{"formula": "monoclinic hafnium(IV) oxide", "sg": "P2₁/c", "case": "carbon–hydrogen defect pair (C_{O}–Hᵢ), charge 0, spin 1/2, on the O site with 3 Hf at a mean 2.08 Å, about C1 symmetry, nucleus: Hf with 6 O at 2.03 to 2.27 Å and 1 C at 2.30 Å, 2.3 Å from the atom with the most spin", "xc": "DD-PBE0 on HSE06 geometries", "remark": "this charge is never the stable one; the isotropic part lacks core polarization", "A_iso(¹⁷⁷Hf) [MHz]": 58.0, "¹⁷⁷Hf dipolar HFC A_dip (A∥ = A_iso + 2A_dip) [MHz]": 5.86}